DFT results

Calculations on neutral hydrogen at an interstitial site in Ag5Pb2O6 (P-31m, #162) (26-atom cell) with LDA yield a density of states within about 0.4 eV of the Fermi level of 0.156 states/eV per atom.
With LDA, we obtain for the (010) facet of Mo4Ag (Fmmm, #69) (8.8 Å film) a density of states within about 0.2 eV of the Fermi level of 0.868 states/eV per atom.
Calculations on a sheet of Al2InGaSe4 with r2SCAN+D3(BJ) yield a calculated band gap of 2.34 eV.
With revTPSS, we obtain for NbMo2 (Fmmm) a density of states within about 0.4 eV of the Fermi level of 0.557 states/eV per atom.
Calculations on a neutral Sc vacancy in InScS3 (P63/mmc) (30-atom cell) with PBE yield a mean outward shift of the defect site's first shell of neighbours of -0.074 Å and a largest shift of a host atom of 0.130 Å.
Calculations on a sheet of Hf2ZrS6 (C2/m, #12) (2 layers) with optB88-vdW yield an ionization potential of 6.75 eV.
With PBE, we obtain for neutral lithium at an interstitial site in lanthanum gadolinium oxide (P3m1, #156) (under +1% of biaxial strain in the (0001) plane, 30-atom cell) a net spin moment of the cell of 41 μB and a largest spin moment on one atom of 6.712 μB.
Calculations on the (001) surface of β-SbO2 (C2/c) (6.5 Å film) with r²SCAN yield a work function of 6.57 eV.
With PBE, we obtain for Sr2MoRuO6 (I4/m) a volume of 12.5 Å³/atom.
With r²SCAN, we obtain for the (100) surface of ThRu2Ge2 (I4/mmm) (4.2 Å film) a density of states within about 0.2 eV of the Fermi level of 0.822 states/eV per atom.
Calculations on the (001) facet of theta-aluminum(III) oxide (16.4 Å film) with PBE yield an ionization potential of 6.62 eV.
Calculations on the (110) surface of B2 TiZn (Pm-3m) (6.6 Å film) with WC yield a work function of 4.41 eV.
Calculations on a neutral vacancy on the arsenic sublattice in Ga2AlP2As (P3m1, #156) (24-atom cell) with LDA yield a calculated widest gap near the Fermi level of 0.598 eV and a calculated gap between filled and empty levels of 0.000 eV.
Calculations on LiMg2Ag3 (P-3m1, #164) with PBEsol (remark: doubtful: it includes the strain energy of another functional's geometry) yield an energy of mixing from MgAg and LiAg in the Pm-3m structure of -2.009 meV/atom.
Calculations on a neutral Si vacancy in C54 TiSi2 (Fddd) (36-atom cell, Si-rich) with PBE yield a formation energy of 2.46 eV.
With LDA, we obtain for ordered Cd0.25Hg0.25Zn0.5S (Pm, #6) a volume of 21.5 Å³/atom.